Computed values

diamond cubic silicon [#227], Cr_Si, charge state 0, 2 unpaired spins by r2SCAN + T-matrix (remark: not checked against measurements; leaves out scattering by the defect's spin or reorientation) -> ν_res, lowest resonant scattering frequency of phonons, sharp or broad, from phase shifts 3.0 THz
4H-silicon carbide, V_Si-S_C, hexagonal C site plus cubic (k) Si site, M(q = 0) = 2 μ_B, M(q = -1) = 1 μ_B by HISS (remark: the spin is unsure; such values missed their lab check) -> lattice relaxation energy in charge state 0, starting from the relaxed structure of charge state -1 0.45 eV, Huang–Rhys factor S for relaxation in charge state 0 from the geometry of charge state -1 6.2, accepting-mode phonon energy ħΩ for charge state 0, along the 0/-1 configuration coordinate 67 meV, lattice relaxation energy in charge state -1, starting from the relaxed structure of charge state 0 0.45 eV, Huang–Rhys factor S for relaxation in charge state -1 from the geometry of charge state 0 6.0, accepting-mode phonon energy ħΩ for charge state -1, along the 0/-1 configuration coordinate 69 meV
zinc-blende ZnS [#216], S_Zn, spin-polarized, total moment 0 μB at charge state 0 and 1 μB at charge state -1 by HISS (remark: a lower electronic state was found; the carrier changes its orbital on the way; such barriers missed their lab check, and real ones can be far lower) -> Marcus barrier height for electron trapping at the defect with charge 0 0.03 eV, Marcus barrier for valence-band hole capture by the -1 charge state 0.14 eV
diamond(111), with one H on each top C atom, after replacing 18.3 H per nm² by Cl, removal of one surface atom as CCl(g), 0.88 nm² cell by RPBE//r2SCAN+rVV10 (remark: not checked against measurements; a rebuilt layer, which a real surface needn't reach; an upper bound) -> removal energy of the most easily removed site found, with surface species providing any ligands 9.69 eV
O_i point defect near the interface of a-Al2O3 on a-InGa3Zn2O8, d = 0.2 Å from interface 1 into a-InGa3Zn2O8, bonding: 1 O (q = +2), 2 Ga + 2 Zn (q = -2), E_F = VBM of a-InGa3Zn2O8, reference: molecular O2 by DFT (r2SCAN) (remark: one site in one model; includes a wider rearrangement of the stack; not checked against measurements) -> E_form(q = +2) -0.06 eV, E_form(q = +1) 0.22 eV
tetragonal perovskite BTO, Br_O, 1b site, 2-fold coordinated by Ti, average neighbour distance 2.05 Å, at the chemical potentials giving the lowest formation energy, μ_Br = -2.98 eV and μ_O = -4.87 eV referenced to the elements by r2SCAN with HSE06 band edges + a hydrogenic model with r2SCAN's band mass (remark: the perfect host is probably unstable at 0 K; not checked against measurements) -> formation energy in the 0 charge state with the Fermi level at the valence band maximum 3.68 eV
a-InGaZnO4 surface at a coverage of 6.9 OH/nm², band of the scissor of SiH2 bonded to N and O (one mode per cell) at the reacting site before the step O-SiH2(NHtBu)* + H2O → O-SiH2(OH)* + tBuNH2 (earlier: SiH2(NHtBu)2 binds at O-H and loses NHtBu as tBuNH2), simulation cell of 1.2 nm² by DFT-PBEsol (remark: not checked against measurements; one small patch, and a learned potential made the glass; rough, from few k-points) -> IR intensity per cell summed over both in-plane directions 98 km/mol
aqueous [Ir(C6H5N3)(OH)(H2O)4]²⁺, octahedral, singlet, ligand bound by 1 ring N, protonated at ring N; ligand, in any protonation state: benzotriazole by ωB97M-V/SMD//B3LYP-D4 with no outer waters -> Wiberg index of the bond between iridium and the ligand's endocyclic nitrogen 0.52, Wiberg index for the iridium–hydroxide bond 0.58, minimum Ir–water Wiberg bond order 0.28, Ir–H₂O Wiberg bond order (highest value) 0.38
a-InGaZnO (In:Ga:Zn = 1:4:1), Ga atom (bonded to 4 O; 3.74 Å from the defect) at an O vacancy (charge 0; the missing O was bonded to 1 In, 1 Ga and 1 Zn; nearest metals Ga at 1.5 Å, In at 1.6 Å, Zn at 2.2 Å, Ga at 3.3 Å and Ga at 3.6 Å) by DFT (r2SCAN) (remark: such values missed their lab check; a learned potential made the glass) -> ⁷¹Ga quadrupole coupling constant (C_Q) 15.9 MHz, η (EFG) 0.44
3C-SiC (F-43m) with V on 6.25% of the Si sites (3.0×10²¹ cm⁻³), periodic array of neutral dopants, at the undoped r2SCAN lattice, site symmetry -42m, no spin-orbit coupling by DFT (r2SCAN) (remark: not checked against measurements; another form is close in energy, and other methods may prefer it; one dopant per cell can't show mixed charge states) -> number of free carriers per dopant atom in the host bands 0.00
clean rutile GeO2 (110) surface, ordered monolayer of the sulfonic acid C6H6O3S (R-SO3H → RSO3* + H*, R = phenyl, H* on a surface anion), 2.8 molecules/nm², 1 per cell by optB88-vdW on rev-vdW-DF2 geometries (remark: this kind of calculation missed its lab check; sensitive to the slab's thickness; such changes were mostly too negative) -> work function shift ΔΦ on coating (vacuum-level step, excluding band bending) -2.42 eV
fluorinated α-Al2O3 (0001) surface with an F coverage of 10.2 nm⁻², top Al atom (originally bonded to 3 F and 3 O) carrying 3 Me2amd (the surface has 3 F fewer; Me2amd = N,N'-dimethylacetamidinate), 1.37 nm² cell of a rebuilt version of the surface by r2SCAN+rVV10 (remark: a state may be metastable; the surface has many rebuilt forms, and lower ones may exist) -> Bader partial charge on the aluminum atom 2.56 e, total Bader charge on the ligands -2.40 e, outward atomic displacement of Al 0.31 Å, shortest surface bond of the Al atom 1.92 Å, number of remaining Al–surface bonds 3
isolated N2 molecule on a perfect, unsupported InSe monolayer by r2SCAN+rVV10 (remark: bonds of the sheet break open) -> ΔZPE at the permeation transition state relative to the gas phase 0.036 eV
(010) β-Ga2O3 hydroxylated to 5.8 bridging and 5.8 terminal OH/nm², C atom (bonded to 3 H and O) of intact adsorbed MeOH, coverage 0.73 × 10¹⁴ cm⁻² by r2SCAN+rVV10 -> length of the C–H bond 1.09 Å, length of the C–O bond 1.44 Å, height above the topmost non-hydrogen atom of the adsorbate-free surface 0.8 Å
Ni2Al3 [P-3m1], He trapped at a vacancy of Ni, He next to 8 Al and 5 Ni by DFT (r2SCAN) (remark: rough, from a coarse k-mesh) -> relaxation volume ΔV_rel 2.3 Å^3
pristine aluminum (111) substrate, C atom (in C2H5; bonded to 2 H and C, and to Al of the surface; one of 2 alike) of the adsorbed product of the step ZnEt* → Zn* + Et* (earlier: ZnEt2 dissociates at its bond to Et), coverage 0.91 × 10¹⁴ cm⁻² by RPBE ΔSCF on r2SCAN+rVV10 geometries (remark: its lab check passed, but had no case like this; the product may have lower forms) -> binding energy of the C 1s photoemission line (zero at the Fermi level, calibrated using one measured line) 283.30 eV